## orthorhombic NiIr₃ in #47
HSEsol results
electronic density of states near the Fermi level (within about 0.4 eV): 0.807 states/eV per atom

## D019 Fe₃Ge in #194, Pb_{Ge}, site fraction 1/6
GGA-PBEsol results
electronic density of states near the Fermi level (within about 0.4 eV): 0.828 states/eV per atom
spin polarisation of the electronic states near the Fermi level: -25.39 %
net spin magnetization integrated over the cell: 37.79 μB
maximum spin magnetic moment on a single atom: 2.164 μB

## RhIn5 in Pmma, Zn substituting for In (site 1 of 4), 1 in 20
r²SCAN results
electronic density of states near the Fermi level (within about 0.4 eV): 0.349 states/eV per atom

## tetragonal Ga₂ZnRh₄Mg in #123, Hg_{Zn}, site fraction 1/4
r2SCAN+rVV10 results
electronic density of states near the Fermi level (within about 0.4 eV): 0.299 states/eV per atom

## trigonal Sn₂In₃Au₄Sb in #156, Sn_{Au}[0] (next to 1 Au, 1 In and 6 Sn), supercell size: 30 atoms
LAK results
electronic density of states near the Fermi level (within about 0.4 eV): 0.352 states/eV per atom

## tetragonal Ru₂LaBaGe₂ in #99
HSE results
electronic density of states near the Fermi level (within about 0.4 eV): 0.505 states/eV per atom

## trigonal Ta₂TiK₃O₉ in #164, V_{Ta}[0], supercell size: 30 atoms
GGA-PBEsol results
remark: doubtful: the cell, or its vacuum, may be too small for this result
electronic density of states near the Fermi level (within about 0.4 eV): 0.399 states/eV per atom

## tetragonal Al₃Ru₄W in #139
OFR2 results
electronic density of states near the Fermi level (within about 0.4 eV): 0.376 states/eV per atom

## trigonal In₂Zn₂Au₄Ca₃ in #164
r2SCAN+SOC results
electronic density of states near the Fermi level (within about 0.4 eV): 0.465 states/eV per atom

## monoclinic VMo₂Se₆ in #8
LDA results
electronic density of states near the Fermi level (within about 0.4 eV): 0.424 states/eV per atom
maximum spin magnetic moment on a single atom: 0.001 μB

## ZrTi3Mn2 in P4/mmm, Fe substituting for Mn, 1 in 8
r²SCAN results
electronic density of states near the Fermi level (within about 0.4 eV): 0.974 states/eV per atom

## cubic MnW₂Ti in #216, Mo_{Mn}, site fraction 1/8
r2SCAN+rVV10 results
electronic density of states near the Fermi level (within about 0.4 eV): 0.660 states/eV per atom

## tetragonal VTi in #129
GGA-PBEsol results
electronic density of states near the Fermi level (within about 0.4 eV): 1.567 states/eV per atom

## orthorhombic Cu₃SbS₄ in #31
optB88-vdW results
electronic density of states near the Fermi level (within about 0.4 eV): 0.275 states/eV per atom

## monoclinic InAgAu₂Y₃Mg₂ in #8, Pd_{Au}, site fraction 1/6
WC results
electronic density of states near the Fermi level (within about 0.4 eV): 0.678 states/eV per atom

## tetragonal Pt₃MnLa₂As₄ in #115, Pt_{As}[0] (site 3 of 3), supercell size: 30 atoms
HISS results
remark: not the ground state
electronic density of states near the Fermi level (within about 0.4 eV): 0.263 states/eV per atom
spin polarisation of the electronic states near the Fermi level: -2.45 %
net spin magnetization integrated over the cell: 14.3 μB
maximum spin magnetic moment on a single atom: 4.464 μB